Computed values

crystal & system & functional & remark & result \\
\hline
substitutional Al on the Hf site with a paired O vacancy at the 180° domain boundary on the (110) plane in polar Pca2₁ Hf0.5Zr0.5O2 & reversal of the tetragonal pattern without a polar-layer shift, cations ordered on alternate planes normal to c, one defect of charge +1 per 74 Å² of wall, at (0, 0, 0) and (0.25, -0.25, 0.25) of the nonpolar prototype cell, O site in 3-fold coordination & HSE06 on r2SCAN+rVV10 geometries & not checked against measurements; uncorrected for its images' field, which can attract the wall & E_b to the domain wall (positive if attractive) 0.736 eV; magnitude of ΔE between the domains on either side of the wall 0.001 eV \\
Sc in place of Al paired with O in place of N at the 180° domain wall on (21-30) in wurtzite AlN & an IDB* with a kink every 2½ cells, whose step moves those kinks, charge +1, defect at (0.333, 0.667, 0) and (-0.333, 0.333, 0) of the non-polar parent's cell, one defect per 82 Å² of wall & r2SCAN on r2SCAN+rVV10 geometries & not checked against measurements; uncorrected for its images' field, which can attract the wall & E_b to the domain wall (positive if attractive) 0.176 eV; magnitude of ΔE between the domains on either side of the wall 0.000 eV \\
180° domain wall on (21-30) in wurtzite-type AlN containing a N vacancy & kinked IDB* (one kink per 2½ cells) advancing by kink motion, +2% biaxial strain in the plane normal to the polar axis, defect charge +1, wall area per defect 82 Å² & PBEsol on r2SCAN+rVV10 geometries & not checked against measurements; uncorrected for its images' field, which can attract the wall & E_b to the domain wall (positive if attractive) 0.172 eV; magnitude of ΔE between the domains on either side of the wall 0.000 eV \\
substitutional F on the O site at the 180° domain wall lying in the (100) plane of tetragonal PbTiO3 & pseudomorphic to SrTiO3, q = +1, defect coordinates (0, 0.5, 0.5) referred to the non-polar parent structure, defect coverage of one per 65 Å² of wall & HSE06 on r2SCAN+rVV10 geometries & not checked against measurements; uncorrected for its images' field, which can attract the wall & E_b to the domain wall (positive if attractive) 0.102 eV; magnitude of ΔE between the domains on either side of the wall 0.001 eV \\
scandium replacing aluminum paired with a vacancy of nitrogen at the 180-degree domain wall on (10-10) in wurtzite AlN & zigzag inversion domain boundary IDB*, charge state +1, defect at fractional coordinates (0.333, 0.667, 0) and (0.333, 0.667, 0.5) of the non-polar parent cell, one defect per 93 Å² of wall & r2SCAN on r2SCAN+rVV10 geometries & not checked against measurements; uncorrected for its images' field, which can attract the wall & E_b to the domain wall (positive if attractive) 0.205 eV; magnitude of ΔE between the domains on either side of the wall 0.217 eV \\
substitutional La on the Hf site at the 90° head-to-tail (011) domain wall of orthorhombic Pca2_1 HfO2 & twin variants related by b↔c under (a,c,b), charge q = -1, defect site (0, 0, 0) referred to the nonpolar parent cell, one defect for every 74 Å² of wall & LDA on r2SCAN+rVV10 geometries & not checked against measurements; the periodic cell distorts the wall's potential step; the wall slides freely from some places; the wall is held partway through a step, so it depends on the defects' spacing; uncorrected for its images' field, which can attract the wall & E_b to the domain wall (positive if attractive) 0.184 eV \\
180° domain wall on (11-20) in wurtzite-type ZnO containing an O vacancy & armchair inversion domain boundary, charge state +2, one defect per 116 Å² of wall area & HSE06 on r2SCAN+rVV10 geometries & not checked against measurements; uncorrected for its images' field, which can attract the wall & E_b to the domain wall (positive if attractive) 0.145 eV; magnitude of ΔE between the domains on either side of the wall 0.001 eV \\
C_N at the 180° (10-10) domain wall in wurtzite AlN & inversion domain boundary of zigzag IDB* type, charge state -1, wall area per defect 185 Å² & PBEsol on r2SCAN+rVV10 geometries & not checked against measurements; uncorrected for its images' field, which can attract the wall & E_b to the domain wall (positive if attractive) 0.025 eV; magnitude of ΔE between the domains on either side of the wall 0.000 eV \\
Gd_Hf at the 180° domain wall on (010) in polar orthorhombic Hf0.5Zr0.5O2 (space group Pca2_1) & tetragonal distortion in antiphase across a Pbca-like boundary, polar layers not offset, cation planes alternating along the c axis, net charge -1, defect at nonpolar parent coordinates (0, 0, 0), 53 Å² of boundary per defect & HSE06 on r2SCAN+rVV10 geometries & not checked against measurements; uncorrected for its images' field, which can attract the wall & E_b to the domain wall (positive if attractive) 0.057 eV; magnitude of ΔE between the domains on either side of the wall 0.000 eV \\
B substituting for Al paired with O substituting for N at the 180° domain wall on (10-10) in wurtzite AlN & zigzag inversion domain boundary IDB*, charge state +1, defect at fractional coordinates (0.333, 0.667, 0) and (0.333, 0.667, -0.5) of the non-polar parent cell, one defect per 93 Å² of wall & LDA on r2SCAN+rVV10 geometries & not checked against measurements; uncorrected for its images' field, which can attract the wall & E_b to the domain wall (positive if attractive) -0.002 eV; magnitude of ΔE between the domains on either side of the wall 0.415 eV \\
La_Zr at the 180° domain wall on (100) in polar orthorhombic ZrO2 (space group Pca2_1) & same tetragonal distortion in both domains, no polar-layer offset, q = -1, defect at nonpolar parent coordinates (0, 0, 0), 51 Å² of DW per defect & PBEsol on r2SCAN+rVV10 geometries & not checked against measurements; the wall slides freely from some places; the fixed cell favours places midway through a step; uncorrected for its images' field, which can attract the wall & E_b to the domain wall (positive if attractive) 0.142 eV \\
H_N at the 180° (10-10) domain wall in wurtzite AlN & inversion domain boundary of zigzag IDB* type, charge state +2, wall area per defect 93 Å² & HSE06 on r2SCAN+rVV10 geometries & not checked against measurements; uncorrected for its images' field, which can attract the wall & E_b to the domain wall (positive if attractive) 0.511 eV; magnitude of ΔE between the domains on either side of the wall 0.000 eV \\
substitutional Sr on the Hf site with a paired O vacancy at the 180° domain boundary on the (010) plane in polar Pca2₁ HfO2 & opposite sign of tetragonal distortion in the two domains, no polar-layer offset, local Pbca structure, defect of charge 0 at fractional coordinates (0, 0, 0) and (0.25, -0.25, 0.25) of the paraelectric parent, 3-coordinated oxygen site, wall area 53 Å² per defect & LDA on r2SCAN+rVV10 geometries & not checked against measurements & E_b to the domain wall (positive if attractive) 0.108 eV; magnitude of ΔE between the domains on either side of the wall 0.000 eV \\
B in place of Al at the 180° domain wall on (10-10) in wurtzite AlN & the zigzag inversion boundary IDB*, at -2% biaxial strain across the polar axis, charge 0, one defect per 92 Å² of wall & PBEsol on r2SCAN+rVV10 geometries & not checked against measurements & E_b to the domain wall (positive if attractive) 0.216 eV; magnitude of ΔE between the domains on either side of the wall 0.000 eV \\
N_O at the 180° domain wall on (010) in polar orthorhombic HfO2 (space group Pca2_1) & with the tetragonal pattern reversed and the polar layers in register, which is locally Pbca, at +1% biaxial strain across the polar axis, charge -1, defect at (0.25, 0.75, 0.25) of the non-polar parent's cell, 3-fold O site, one defect per 53 Å² of wall & r2SCAN+rVV10 & not checked against measurements; uncorrected for its images' field, which can attract the wall & E_b to the domain wall (positive if attractive) 0.062 eV; magnitude of ΔE between the domains on either side of the wall 0.000 eV \\
Nd_Hf at the 180° domain wall on (010) in polar orthorhombic Hf0.5Zr0.5O2 (space group Pca2_1) & tetragonal distortion in antiphase across a Pbca-like boundary, polar layers not offset, cation planes alternating along the c axis, net charge -1, defect at nonpolar parent coordinates (0, 0, 0), 53 Å² of boundary per defect & r2SCAN on r2SCAN+rVV10 geometries & not checked against measurements; uncorrected for its images' field, which can attract the wall & E_b to the domain wall (positive if attractive) 0.067 eV; magnitude of ΔE between the domains on either side of the wall 0.000 eV \\
substitutional Mg on the Ti site at the 180° domain wall lying in the (100) plane of tetragonal PbTiO3 & pseudomorphic to SrTiO3, q = -2, defect coordinates (0.5, 0.5, 0.5) referred to the non-polar parent structure, defect coverage of one per 65 Å² of wall & r2SCAN on r2SCAN+rVV10 geometries & not checked against measurements; uncorrected for its images' field, which can attract the wall & E_b to the domain wall (positive if attractive) 0.191 eV; magnitude of ΔE between the domains on either side of the wall 0.000 eV \\
V_O at the 180° (010) domain wall in orthorhombic Pca2_1 Hf0.5Zr0.5O2 & with the tetragonal pattern reversed and the polar layers in register, which is locally Pbca, cations ordered in planes that alternate along c, charge 0, defect at (0.25, 0.75, 0.25) of the non-polar parent's cell, 3-fold O site, one defect per 53 Å² of wall & HSE06 on r2SCAN+rVV10 geometries & not checked against measurements & E_b to the domain wall (positive if attractive) 0.010 eV; magnitude of ΔE between the domains on either side of the wall 0.001 eV \\
Ca in place of Ga at the 180° domain wall on (10-10) in wurtzite GaN & the zigzag inversion boundary IDB*, charge -1, one defect per 99 Å² of wall & LDA on r2SCAN+rVV10 geometries & not checked against measurements; uncorrected for its images' field, which can attract the wall & E_b to the domain wall (positive if attractive) 0.216 eV; magnitude of ΔE between the domains on either side of the wall 0.000 eV \\
Sc in place of Zr at the 180° domain wall on (010) in polar orthorhombic (Pca21) ZrO2 & with the tetragonal pattern kept and the polar layers in register, charge -1, defect at (0, 0, 0) of the non-polar parent's cell, one defect per 54 Å² of wall & PBEsol on r2SCAN+rVV10 geometries & not checked against measurements; the wall slides freely from some places; uncorrected for its images' field, which can attract the wall & E_b to the domain wall (positive if attractive) -0.001 eV \\
substitutional Y on the Zr site with a paired O vacancy at the 180° domain boundary on the (010) plane in polar Pca2₁ ZrO2 & tetragonal mode unflipped at the wall, zero polar-layer shift, total defect charge +1, sites (0, 0, 0) and (-0.25, -0.25, -0.25) of the nonpolar prototype cell, 3-fold O site, areal pair density 1/(54 Å²) & LDA on r2SCAN+rVV10 geometries & not checked against measurements; the defect's form is only metastable; the wall slides freely from some places; uncorrected for its images' field, which can attract the wall & E_b to the domain wall (positive if attractive) 1.255 eV \\
interstitial Li at the 180° domain wall on (010) in polar orthorhombic (Pca21) Hf0.5Zr0.5O2 & tetragonal distortion in antiphase across a Pbca-like boundary, polar layers not offset, cation planes alternating along the c axis, net charge +1, defect at nonpolar parent coordinates (0, 0, 0.5), 53 Å² of boundary per defect & LDA on r2SCAN+rVV10 geometries & not checked against measurements; uncorrected for its images' field, which can attract the wall & E_b to the domain wall (positive if attractive) -0.001 eV; magnitude of ΔE between the domains on either side of the wall 0.000 eV \\
Y_Al at the 180° (21-30) domain wall in wurtzite AlN & IDB* inversion domain boundary, kinks every 2½ unit cells, wall step by motion of these kinks, defect charge 0, 1 defect per 82 Å² of wall & HSE06 on r2SCAN+rVV10 geometries & not checked against measurements & E_b to the domain wall (positive if attractive) 0.082 eV; magnitude of ΔE between the domains on either side of the wall 0.000 eV \\
interstitial proton attached to O at the 180° domain wall lying in the (010) plane of the polar o-phase (Pca2₁) of HfO2 & DW: locally Pbca (tetragonal pattern inverted, polar layers in register), charge: +1, defect position in nonpolar parent cell: (0.25, 0.75, 0.25), site: 3-fold O, DW area per defect: 53 Å² & r2SCAN on r2SCAN+rVV10 geometries & not checked against measurements; uncorrected for its images' field, which can attract the wall & E_b to the domain wall (positive if attractive) 0.015 eV; magnitude of ΔE between the domains on either side of the wall 0.000 eV \\
interstitial proton attached to O at the 180° domain wall lying in the (100) plane of the polar o-phase (Pca2₁) of Hf0.5Zr0.5O2 & charge state +1, 3-fold O site, defect position (0.25, 0.75, 0.25) in the cell of the nonpolar parent phase, alternating cation layers along c, tetragonal pattern and polar-layer registry preserved, 1 defect/51 Å² of wall & LDA on r2SCAN+rVV10 geometries & not checked against measurements; the fixed cell favours places midway through a step; uncorrected for its images' field, which can attract the wall & E_b to the domain wall (positive if attractive) 0.074 eV \\
(B_Al + Sc_Al) pair at the 180° (11-20) DW in wz-AlN & armchair inversion domain boundary, charge state 0, defect pair at (0.333, 0.667, 0) and (-0.667, -0.333, 0) in the nonpolar parent cell, wall area 107 Å² per pair & LDA on r2SCAN+rVV10 geometries & not checked against measurements & E_b to the domain wall (positive if attractive) 0.231 eV; magnitude of ΔE between the domains on either side of the wall 0.000 eV \\
P_N at the 180° (10-10) domain wall in wurtzite GaN & inversion domain boundary of zigzag IDB* type, charge state 0, wall area per defect 99 Å² & HSE06 on r2SCAN+rVV10 geometries & not checked against measurements & E_b to the domain wall (positive if attractive) 0.018 eV; magnitude of ΔE between the domains on either side of the wall 0.000 eV \\
substitutional Y on the Hf site with a paired O vacancy at the 180° domain boundary on the (100) plane in polar Pca2₁ HfO2 & tetragonal mode unflipped at the wall, zero polar-layer shift, total defect charge +1, sites (0.5, 0, 0.5) and (0.25, -0.25, 0.25) of the nonpolar prototype cell, 3-fold O site, areal pair density 1/(51 Å²) & r2SCAN on r2SCAN+rVV10 geometries & not checked against measurements; the wall slides freely from some places; the fixed cell favours places midway through a step; uncorrected for its images' field, which can attract the wall & E_b to the domain wall (positive if attractive) 0.484 eV \\
Y substituting for Al paired with O substituting for N at the 180° domain wall on (10-10) in wurtzite AlN & zigzag inversion domain boundary IDB*, charge state +1, defect at fractional coordinates (0.333, 0.667, 0) and (-0.333, 0.333, 0) of the non-polar parent cell, one defect per 93 Å² of wall & HSE06 on r2SCAN+rVV10 geometries & not checked against measurements; uncorrected for its images' field, which can attract the wall & E_b to the domain wall (positive if attractive) 0.208 eV; magnitude of ΔE between the domains on either side of the wall 0.000 eV \\
Nd in place of Al at the 180° domain wall on (10-10) in wurtzite AlN & the zigzag inversion boundary IDB*, charge 0, one defect per 93 Å² of wall & r2SCAN on r2SCAN+rVV10 geometries & not checked against measurements & E_b to the domain wall (positive if attractive) 0.046 eV; magnitude of ΔE between the domains on either side of the wall 0.000 eV \\
substitutional La on the Hf site with a paired O vacancy at the 180° domain boundary on the (010) plane in polar Pca2₁ Hf0.5Zr0.5O2 & with the tetragonal pattern reversed and the polar layers in register, which is locally Pbca, cations ordered in planes that alternate along c, charge +1, defect at (0, 0, 0) and (-0.25, -0.25, -0.25) of the non-polar parent's cell, 3-fold O site, one defect per 53 Å² of wall & LDA on r2SCAN+rVV10 geometries & not checked against measurements; uncorrected for its images' field, which can attract the wall & E_b to the domain wall (positive if attractive) -0.018 eV; magnitude of ΔE between the domains on either side of the wall 1.313 eV \\
a vacancy of O at the 180° domain wall on (010) in polar orthorhombic (Pca21) HfO2 & with the tetragonal pattern reversed and the polar layers in register, which is locally Pbca, at +1% biaxial strain across the polar axis, charge +2, defect at (0.25, 0.25, 0.25) of the non-polar parent's cell, 4-fold O site, one defect per 53 Å² of wall & LDA on r2SCAN+rVV10 geometries & not checked against measurements; uncorrected for its images' field, which can attract the wall & E_b to the domain wall (positive if attractive) -0.002 eV; magnitude of ΔE between the domains on either side of the wall 0.000 eV \\